Crystal & Symmetry & Functional & Remark & Alloy formation enthalpy from the I4/mmm parent compounds Cs$_2$SnBr$_4$I$_2$ and Cs$_2$SnCl$_4$I$_2$ [meV per atom] \\
\hline
Cs2SnBr2Cl2I2 & Fmmm & r²SCAN+D3(BJ)-ATM+SOC & - & 3.390 \\
Cs$_2$SnBr$_3$ClI$_2$ & No. 42 & rVV10 & doubtful: it includes the strain energy of another functional's geometry & 2.921 \\